compound  space group  theory  result
Al2PbS3  P-3m1  r²SCAN  D_calc 4.36 g/cm^3; cohesive energy 4.15 eV per atom; electronic DOS g(E_F) 0.15 per eV per atom
SnMgI4  Imma  r²SCAN  D_calc 4.44 g/cm^3; energy relative to competing phases 13 meV atom⁻¹; cohesive energy 2.54 eV per atom
Al14Zr4Ba4Te  P-3m1  r²SCAN  D_calc 3.72 g/cm^3; energy relative to competing phases 98 meV atom⁻¹; cohesive energy 4.15 eV per atom; electronic DOS g(E_F) 0.51 per eV per atom
GaNbGe  Cmcm  r²SCAN  D_calc 7.99 g/cm^3; energy relative to competing phases 12 meV atom⁻¹; cohesive energy 4.73 eV per atom; electronic DOS g(E_F) 0.24 per eV per atom